Calculated properties

According to HSE06 hybrid DFT, a Sc-on-Hf substitution adjacent to a S-on-O substitution in m-hafnium oxide (remark: a level of S_O–Sc_Hf may be missing) has a defect magnetic moment μ in the q = +3 state of 0 Bohr magnetons, a defect magnetic moment μ in the q = +1 state of 0 Bohr magnetons and a defect magnetic moment μ in the q = -1 state of 0 Bohr magnetons.

At the PBE0 level, Mg on Si's site next to interstitial H in alpha-quartz SiO2 (P3221) shows a (0/-1) thermodynamic transition level above the valence band edge of 2.32 eV.

According to r2SCAN meta-GGA, the beta1-NiZn(101) surface (P4/mmm) (outermost layer NiZn, subsurface NiZn) has an outward shift δz of outer Zn atoms with respect to mid-slab of 0.14 angstrom and an outward shift δz of outer Ni atoms with respect to mid-slab of -0.14 angstrom.

At the r2SCAN meta-GGA level, the Zr2InN(10-11) surface (R-3m) (outermost layer half a layer of N, subsurface Zr) shows an average surface stress (fxx + fyy)/2 (positive in tension) of 0.8 N/m.

At the r2SCAN with HSE06 band edges level, a H interstitial in La3ZnAlS7 (P63) (growth conditions most conducive to defect formation) shows a formation energy at the VBM for charge state +1 of -0.19 eV and a formation energy at the VBM for charge state -1 of 3.69 eV.

At the r2SCAN meta-GGA level, the iridium tetrafluoride(110) surface (Fdd2) (outermost layer half a layer of F, subsurface half a layer of F and F) shows an outward shift δz of outer F atoms with respect to mid-slab of -0.06 angstrom.

According to HSE06 hybrid DFT, the CoC8O4F4·4H2O(011) surface (P-1) (outermost layer F, subsurface H, from the bulk band edges) has a valence band maximum below the vacuum level of 6.99 eV.

According to r2SCAN meta-GGA, the half-Heusler ScNiSb(111) surface (outermost layer Sc, subsurface Ni, from the bulk band edges) has a valence band maximum below the vacuum level of 3.32 eV.

At the r2SCAN meta-GGA level, the Ba2PtHfO6(100) surface (Fm-3m) (outermost layer PtHfO4, subsurface Ba2O2 and, on the other side, outermost layer Ba2O2, subsurface PtHfO4) shows a mean E_surf of 1.37 J m⁻², an E − E_VBM of occupied surface states of 0.85 eV, a depth of empty surface states below the conduction band minimum of 0.93 eV and an average isotropic surface stress (positive = tensile) of 2.0 N/m.

At the r2SCAN+U level, a neutral vacant Si site in chromium(II) orthosilicate (Fddd) (Si-rich regime) shows an energy of formation of 6.34 eV.

According to r2SCAN meta-GGA, the FePt4(110) surface (I4/m) (outermost layer half a layer of Fe, subsurface Pt) has an average surface stress (fxx + fyy)/2 (positive in tension) of 2.6 N/m.

At the r2SCAN with HSE06 band edges level, a vacant Ba site in Ba4AgAuO6 (Cmcm) (site multiplicity 8, Wyckoff letter e, coordinates 0.35 0 0) (remark: further charges may be stable) shows a number of singly occupied orbitals in the -1 charge state of 1 and a number of singly occupied orbitals in the -2 charge state of 0.00.

According to r2SCAN meta-GGA, the hexagonal BaVSe3(10-10) surface (outermost layer BaSe, subsurface 2 Se) has a WF of 4.10 eV.

At the r2SCAN+rVV10 level, the Sr4As2O(101) surface (I4/mmm) (outermost layer half a layer of SrO, subsurface Sr) shows an outward shift δz of outer Sr atoms with respect to mid-slab of 0.03 angstrom and an outward shift δz of outer O atoms with respect to mid-slab of -0.11 angstrom.

At the r2SCAN+U+rVV10 level, the CdI2-type vanadium(II) chloride(0001) surface (P-3m1) (outermost layer Cl, subsurface V) shows a local moment on the vanadium atoms nearest the surface of 2.48 Bohr magnetons.

At the r2SCAN with HSE06 band edges level, interstitial Ba in BaZr4(PO4)6 (R-3) (remark: further charges may be stable) shows a (+2/+1) thermodynamic transition level above the valence band edge of 5.51 eV and a (+2/+1) thermodynamic transition level below the conduction band edge of 0.92 eV.